formula  space group  case  functional  remark  formation energy per atom [eV/atom]
BaSnCl4  P4/mmm  -  r²SCAN  -  -1.98
Lu6Ga2N  Fm-3m  -  DFT-LDA  doubtful: it includes the strain energy of another functional's geometry  -0.68
Ag5Pd5Sn2  Pmm2  Pmm2 chemical order, 58% hetero-pairs  vdW-DF3-opt2  doubtful: it includes the strain energy of another functional's geometry  -0.21
BaScSnF  P4/nmm  -  r²SCAN  -  -1.99
KBiHf2O6  Amm2  -  r²SCAN  -  -2.98
Ca2Rh  I4/mmm  -  RPA@r²SCAN  -  -0.20
CrMg3  I4/mmm  -  r²SCAN  -  0.16
TaAg5  C2/m  -  HSE  -  0.25
Hf3NbRu3Co  Amm2  -  r²SCAN  -  -0.64
DyLi2Pb  Fm-3m  -  GGA-PBEsol  doubtful  -0.39
Eu3HgSTe3  R3m  -  GGA-PBEsol  -  -1.35
Sr2GeO2S2  C2/m  -  WC  doubtful: it includes the strain energy of another functional's geometry  -1.92
TaGe  P213  -  revTPSS  doubtful: it includes the strain energy of another functional's geometry  -0.44
Rb5AgO2Se  P4/mmm  -  MACE-MPA-0 (machine-learned potential)  -  -1.03
KUCuSe3  Cmcm  -  GGA-PBEsol  -  -0.98
Mg3CdIr4Rh4Al4  P-43m  -  r²SCAN  -  -0.74
Ga5B3N7As  P3m1  -  DFT-LDA  doubtful: it includes the strain energy of another functional's geometry  -0.60
Cd2Ta2O7  C2/m  -  HSE  -  -2.31
RhPt5Ag4  P4/mmm  -  MACE-MPA-0 (machine-learned potential)  -  0.03
PbAs  P6_3/mmc  -  HSE  doubtful: it includes the strain energy of another functional's geometry  0.10
Zr2Sn2PtSe10  P3m1  -  r²SCAN  doubtful: it includes the strain energy of another functional's geometry  -0.89
Zr3CuAs  Cmcm  -  vdW-DF-C09  doubtful: it includes the strain energy of another functional's geometry  -0.42
TeAsCl  P3m1  -  PBEsol+D3(BJ)  -  -0.39
Mn2Au3  I4/mmm  -  DFT-LDA  -  0.17